DFT results

r2SCAN gives TiNb2In (P42/mmc) a volume of 18.5 Å³ per atom.